Computed values

SrPa(BO3)2 in R-3 was studied in r²SCAN, where its electron density of states mass equals 1.1 m_e, its effective density of conduction states at 300 K equals 3e+19 per cm³, its distance to the next conduction band of its spin equals 0.63 eV, its distance to the conduction bottom of the other spin equals 0.38 eV, its hole density of states mass equals 36 m_e and its effective density of valence states at 300 K equals 5.5e+21 per cm³.